Formula, Symmetry, Case, Method, Remark, Result
monoclinic ZrO2, P2_1/c, Cd_Zr defect, r2SCAN meta-GGA, -, unpaired electrons (charge 0) 0.0; unpaired electrons (charge -1) 1; unpaired electrons (charge -2) 0.0
perovskite compound BaTiO3, -, "(001) film at +2% biaxial strain, space group Amm2, pseudocubic axes a ≤ b, single domain at 0 K and fixed strain", DFT-LDA, "the same calculation in r2SCAN+rVV10 missed its lab check; the cell is polar, so this may be a frozen ferroelectric's response", permittivity between fields of ±1 MV/cm (normal to the film) 97.4; polarization induced by 1 MV/cm (normal to the film) 8.53 μC/cm²; energy density stored at 1 MV/cm (normal to the film) 4.05 J/cm³
reaction Ta(N(CH3)2)2(NH2)* + H* → Ta(N(CH3)2)(NH2)* + HN(CH3)2* on N-terminated ε-TaN(10-11), -, -, rev-vdW-DF2, "the saddle is only one stage's, and another may be higher; DFT didn't follow the whole path", Ta-N distance in the transition state (breaking bond) 2.78 Å; N-H distance in the transition state (forming bond) 1.05 Å; magnitude of the transition state's imaginary frequency (rigid slab) 172 cm-1; net Bader charge on the adsorbate in the transition state 0.21 e; zero-point correction to the forward barrier 0.09 eV
"MeSO3H adsorbed on Co(0001), with a full layer of H in fcc hollows", -, "intact molecule, surface coverage 1.19 nm^-2", r2SCAN+rVV10, -, deformation energy of the surface 0.01 eV; deformation energy of the adsorbate 0.02 eV; interaction energy of the deformed adsorbate and surface -0.45 eV; nonlocal dispersion term of the adsorption energy -0.27 eV